Simulation summary

formula, space group, case, method, remark, result
TiSnS2Se2, "P-3m1, No. 164", at a pressure of 6 GPa, HSE06+D3(BJ), without LO-TO splitting, ω_max(Γ) 398 cm-1
Rb2InLuS4, "P2/m, No. 10", -, SevenNet-l3i5 (machine-learned potential), -, lowest q = 0 optical phonon frequency ν_opt (minus sign if imaginary) 56.14 cm-1